Calculated properties

Crystal, Symmetry, Case, Functional, Remark, Result
ScAl, Pm-3m, "Li migration by the vacancy mechanism, on Al's site, paired with a vacancy of Al", optB86b-vdW on r2SCAN geometries, not checked against measurements, impurity–vacancy binding energy (positive if attractive) -0.08 eV
Si diffusing along the (101̄2)[12̄10] STGB of hcp Ru, -, -, PBEsol, the same calculation in r2SCAN missed its lab check, "activation energy Q for diffusion parallel to [12̄10], incl. any defect formation 3.66 eV; activation energy Q for diffusion parallel to [101̄1̄], incl. any defect formation 4.21 eV"
amorphous Ga-Zn mixed oxide with a molar Ga-to-Zn ratio of 5:1, -, "O atom (bonded to 2 Ga and 1 Zn; 3.00 Å from the defect) at an O vacancy with one H 2.1 Å away (charge -1; as H on metal; the missing O was bonded to 3 Ga; the metals nearest to the vacant site are Ga at 1.5 Å, Ga at 1.7 Å, Ga at 2.5 Å, Ga at 3.5 Å and Zn at 3.5 Å)", r2SCAN, such values missed their lab check; a learned potential made the glass; metals trap two of the electrons, ¹⁷O NMR quadrupolar coupling parameter C_Q 2.41 MHz; quadrupole asymmetry parameter η 0.63
CdTe (space group F-43m) doped with 9.0×10²⁰ cm⁻³ Na occupying 6.25% of the Cd sublattice, -, "periodic array of neutral dopants, at the undoped r2SCAN+rVV10 lattice, no spin-orbit coupling", r2SCAN, the same calculation in HSE06 missed its lab check, "absorption-edge blueshift 0.495 eV; m*h,opt 0.713 m0; unscreened plasma frequency 1.32 eV"
NbI₅ adsorbed on Si-terminated NbSi₂(101̄2) with 13.7 × 10¹⁴ atoms/cm² of predeposited Si, -, 1.53 nm² cell, rev-vdW-DF2, the surface itself rearranges; the layer has a lower arrangement that the search missed, smallest bond length between Nb of the adsorbate and Si of the surface 2.65 angstrom; smallest bond length between I of the adsorbate and Si of the surface 2.59 angstrom; longest Nb-I bond length in the adsorbate 2.95 angstrom
clean (110) surface of tungsten, -, "C atom (bonded to H, 2 C and Mo, and to W of the surface; C-C 1.43 Å, C-Mo 2.26 Å, C-surface W 2.45 Å) of intact adsorbed Mo(C6H6)2, coverage 0.88 per nm²", r2SCAN on r2SCAN+rVV10 geometries, "partly dissociated, with a bond stretched by over 18%", "net Bader charge of the carbon atom in the ground state -0.35 e; C Bader charge (core-hole state, incl. hole charge) -1.33 e; adsorbate Bader electron gain in the core-hole state (overstates charge transfer) 0.84"
shorted capacitor of tetragonal (P4mm) BaTiO₃ (001) on SrO-ended SrRuO₃(001) and under Al(001), -, "17 cation planes thick, ending in TiO2, cubic perovskite SrRuO3 and fcc Al strained to fit the film, abrupt single-domain model, polarized away from the top interface, planes counted from the interface that the polarization points away from", r2SCAN+rVV10, not checked against measurements; an electrode reconstructed, local density of states at the Fermi energy in cation plane 1 0.65 per eV per cation; local density of states at the Fermi energy in cation plane 2 0.0084 per eV per cation; local density of states at the Fermi energy in cation plane 3 0.46 per eV per cation; local density of states at the Fermi energy in cation plane 4 0.0043 per eV per cation; local density of states at the Fermi energy in cation plane 5 0.23 per eV per cation; local density of states at the Fermi energy in cation plane 6 0.0022 per eV per cation
RhH(CO)₄ adsorbed on H-precovered Rh(111) with 9.9 H atoms per nm², -, 1.01 nm² cell, rev-vdW-DF2, an adsorbed state may be short-lived; it may split as it lands, shortest bond from adsorbate Rh to surface Rh 2.62 angstrom; smallest bond length between C of the adsorbate and Rh of the surface 1.95 angstrom; smallest bond length between H of the adsorbate and Rh of the surface 1.69 angstrom; longest Rh-C bond length in the adsorbate 2.22 angstrom; longest C-O bond length in the adsorbate 1.18 angstrom; intra-adsorbate Rh–H bond length 1.90 angstrom
ZrSi₂, Cmcm, "C49 structure, axes c < a < b, in shear on (010) along [100], other stresses relaxed", RPBE, -, Cauchy shear stress at 19.2% shear strain 13.7 GPa; Cauchy shear stress at 21% shear strain 12.9 GPa
interstitial C near the interface of amorphous HfO2 on amorphous InGaZn4O7, -, "1.7 Å into the amorphous InGaZn4O7 from interface 2, bonded to 3 O at charge +4, bonded to 2 O + 1 Zn at charge +2", r2SCAN, one site in one model; shallow levels aren't counted, stable charge state q for any EF in the a-InGaZn₄O₇ gap 4 e
low quartz (SiO₂), -, "germanium–tin complex (Ge_Si–Sn_Si), charge -1, spin 1/2, about C1 symmetry, nucleus: O with 1 Si at 1.61 Å and 1 Ge at 1.75 Å, 3.33 Å from the atom with the most spin", r2SCAN on HSE06 geometries, "a lower, rearranged state exists; in a test radical the isotropic part was over 25% off the all-electron value", ¹⁷O isotropic hyperfine coupling constant -39.7 MHz; electron–nuclear dipolar coupling constant T for ¹⁷O (A∥ = A_iso + 2T) -2.16 MHz
cubic Y₂O₃, Ia3̄, "aluminum–vacancy complex (Al_Y–V_O), charge -1, spin 1/2, on the Y site with 6 O at a mean 2.28 Å, about C1 symmetry, nucleus: Al with 2 O at 1.80 to 1.81 Å, part of the defect, 3.31 Å from the atom with the most spin", DD-PBE0 on HSE06 geometries, -, ²⁷Al quadrupolar coupling constant 20.7 MHz; net spin within the atom's Voronoi cell 0.108 electrons